First-principles data

With vdW-DF-cx, we obtain for Au2CuSn (No. 160) a formation energy of 0.0 eV per atom.
Calculations on Hf3Mg2 (No. 166) with MACE-MPA-0 (machine-learned potential) yield a formation energy of 0.2 eV per atom.
Calculations on AlIn5P6 (No. 162) with LDA yield a formation energy of 0.0 eV per atom.
With r2SCAN+SOC, we obtain for TiTaW2 (No. 47) a formation energy of 0.0 eV per atom.
Calculations on CuNCO (No. 63) with MACE-MPA-0+D3(BJ) (machine-learned potential) yield a formation energy of 0.3 eV per atom.
Calculations on TiNb2WN4 (No. 156) with HSE06 yield a formation energy of -1.1 eV per atom.
With RPA@r2SCAN, we obtain for YCuS2 (No. 166) a formation energy of -1.6 eV per atom.
With vdW-DF, we obtain for Ta2GaC (R-3m) (remark: doubtful: it includes the strain energy of another functional's geometry) a formation energy of -0.4 eV per atom.
With PET-MAD-S 1.6 (machine-learned potential), we obtain for Ba6Cu2AuBi3 (Immm) a formation energy of -0.8 eV per atom.
Calculations on Er2BiTe (No. 166) with SevenNet-l3i5 (machine-learned potential) yield a formation energy of -1.0 eV per atom.
Calculations on Sb3AsS2Se4 (No. 8) with HSE06+D3(BJ) yield a formation energy of -0.2 eV per atom.
Calculations on Cd3Zn3S5Se (No. 156) with r2SCAN+D3(BJ) (remark: doubtful: it includes the strain energy of another functional's geometry) yield a formation energy of -0.9 eV per atom.
With LDA, we obtain for In2BSb3 (No. 119) a formation energy of 0.3 eV per atom.
Calculations on Pt2CdAl (P4/mmm) with MACE-MPA-0 (machine-learned potential) yield a formation energy of -0.7 eV per atom.
With PBEsol, we obtain for Pb3Ge2SeTe4 (R3m) a formation energy of -0.3 eV per atom.
Calculations on Ti2NiAl3 (No. 166) with RPA@r2SCAN yield a formation energy of -0.5 eV per atom.